Simulation summary

| crystal | case | method | remark | result |
|---|---|---|---|---|
| the gas-phase dissociative electron attachment e⁻ + IrOCl → IrCl + O⁻ | - | r2SCAN-D4//ωB97X-D3(BJ) | not checked against measurements | 0 K thermochemical threshold energy 4.05 eV |
| gaseous In(O2CH)⁺ | doublet, cation of: (formato)indium | ωB97X-D3(BJ) | - | indium–oxygen distance (centre to ligand) 2.173 Å; O–In–O angle 61 ° |